Simulation summary

Compound	Case	Method	Remark	Binding energy (positive if bound) relative to interstitial H 5.8 Å into the amorphous InGaZn4O7 (Fermi level at the VBM of amorphous InGaZn4O7) [eV]	Binding energy (positive if bound) relative to interstitial H 5.8 Å into the amorphous InGaZn4O7 (Fermi level at mid-gap of amorphous InGaZn4O7) [eV]
a Zn vacancy with added H near the interface of amorphous HfO2 on amorphous InGaZn4O7	2.2 Å into the amorphous InGaZn4O7 from interface 1	HSE	one site in one model; the defect moves or rebonds away from this site; includes a wider rearrangement of the stack; the passivant doesn't stay bonded at the defect; not checked against measurements	0.51	0.78